First-principles data

Calculations on GeO4Ti (Cmmm, #65) with PET-OMAD-S (machine-learned potential) yield a V/N of 9.9 Å³ per atom. Calculations on GeMgN4Si2 (I-4, #82) with DFT-PBEsol yield a V/N of 11.4 Å³ per atom.